Calculated properties

* Ce2CuAuO2S2 (P21/m): DFT-r2SCAN DOS near E$_F$ (about ±0.4 eV) 0.813 states/eV per atom, spin polarization near the Fermi level 72.58 %, largest on-site spin moment 0.681 μ_B
* W2ZrPd4Ge2Si2 (Immm): WC DOS near E$_F$ (about ±0.4 eV) 0.577 states/eV per atom
* Ba$_4$AgAu$_2$Bi (R3m), 75% unlike-species pairs, R3m ordering: r2SCAN+SOC DOS near E$_F$ (about ±0.4 eV) 0.563 states/eV per atom
* Fe$_{12}$GaGe$_3$ (Imm2), magnetic ordering: ferromagnetic: DFT-r2SCAN DOS near E$_F$ (about ±0.4 eV) 0.530 states/eV per atom, spin polarization near the Fermi level -22.64 %, largest on-site spin moment 2.500 μ_B
* BeCu$_2$PbTe$_4$ (Ama2): DFT-r2SCAN DOS near E$_F$ (about ±0.4 eV) 0.365 states/eV per atom
* C$_{16}$H$_8$Br$_8$GaS$_4$Se$_8$ (C2/c), +1% [001] uniaxial strain, lateral dimensions fixed: r2SCAN+D3(BJ)-ATM DOS near E$_F$ (about ±0.4 eV) 0.069 states/eV per atom
* Fe$_3$Au$_8$ (C2/m), magnetic ordering: ferromagnetic: mBEEF (remark: doubtful: the average over energy may be far from the value at the Fermi level itself, and can even change the other way) DOS near E$_F$ (about ±0.4 eV) 0.522 states/eV per atom
* Hg$_4$LaZn (Pmma): v2-sregTM DOS near E$_F$ (about ±0.4 eV) 0.417 states/eV per atom
* Mo$_4$Ru$_6$CoNi (Cm), -0.75% [001] uniaxial strain: DFT-r2SCAN DOS near E$_F$ (about ±0.4 eV) 0.986 states/eV per atom, elastic strain energy 0.761 meV/atom, uniaxial stress σ (positive in tension) -2.289 GPa
* CdHg$_3$Ge$_2$Si$_2$P$_8$ (C2): DFT-r2SCAN DOS near E$_F$ (about ±0.4 eV) 0.161 states/eV per atom
* HfTa2TiO8 (P2/m): DFT (LDA) DOS near E$_F$ (about ±0.4 eV) 0.442 states/eV per atom, spin polarization near the Fermi level 32.78 %, largest on-site spin moment 0.785 μ_B
* Mn$_5$Ga$_2$Ge (I$\bar{4}$m2), +2% biaxial strain parallel to (001): DFT-HSE06 (remark: not the ground state) DOS near E$_F$ (about ±0.4 eV) 0.392 states/eV per atom, largest on-site spin moment 4.466 μ_B
* HfZrCr$_6$N$_8$ (Fmmm): DFT-PBEsol (remark: not the ground state) DOS near E$_F$ (about ±0.4 eV) 0.629 states/eV per atom, spin polarization near the Fermi level 51.53 %, largest on-site spin moment 2.528 μ_B
* Hf$_2$TiPd$_2$Ni$_2$Sb$_4$ (Pm), at p = 8 GPa: DFT-PBEsol DOS near E$_F$ (about ±0.4 eV) 0.396 states/eV per atom
* CoNiV$_4$Se$_8$ (P$\bar{1}$), at p = 10 GPa: DFT-PBEsol DOS near E$_F$ (about ±0.4 eV) 0.658 states/eV per atom
* FeGa (Pm$\bar{3}$m): rev-vdW-DF2 DOS near E$_F$ (about ±0.4 eV) 1.144 states/eV per atom, spin polarization near the Fermi level -56.46 %, largest on-site spin moment 0.675 μ_B